Calculated properties

When chromium monogermanide (P213) ((001) biaxial strain, ε = +1%) is calculated with PBEsol (remark: without LO-TO splitting), the ω_max(Γ) is 330 1/cm. We ran HSE06 on Ga1 W1 (Cmcm) and found that its electronic density of states near the Fermi level (within about 0.2 eV) is 0.486 states/eV per atom and its average vF is 5.783 10⁵ m/s.